a-SiO$_{2}$ surface, OH coverage 4.1 nm⁻², reaction O-H* + O-ZnMe* → (O)2Zn* + CH4 (later ligand exchange; following O-H* + ZnMe2 → O-ZnMe* + CH4; the grafted Zn is bonded to one O of the surface), 1.45 nm² supercell; RPBE//r2SCAN+rVV10 (remark: r2SCAN+rVV10 missed its lab check on barriers; may be largely strain; one patch of a glass that a learned potential made); reaction barrier: 1.39 eV; reverse reaction barrier relative to the adsorbed product state: 1.38 eV
Si(100)-(2×1) passivated with one I per dimer atom (two per dimer), etch step (*Si)2(*SiI)SiI + HI(g) → (*Si)2SiI2 + *SiHI (HI breaking the Si-Si dimer bond), 1.18 nm² supercell; HSE06-D3(BJ)//r2SCAN+rVV10 with a ωB97M-V cluster correction (remark: r2SCAN+rVV10 missed its lab check on barriers; a lower path may exist; includes the strain of a crowded layer); reaction barrier with respect to the adsorbed reactant: 2.64 eV; energy of the transition state relative to the isolated reactants: 2.40 eV; overall barrier (largest rise from any state to a later one): 2.64 eV